Computed values

[DFT-r2SCAN] Cu7In in Fm-3m, neutral point defect V_Cu (next to 12 Cu), 32-atom cell: average displacement of first-nearest-neighbor atoms away from the defect site = -0.002 angstrom, largest displacement of a host atom = 0.002 angstrom
[DFT-HSE06] Sc6BiSe3 in P21/m, (100) surface, 10.0 Å film: calculated E_gap = 0.00 eV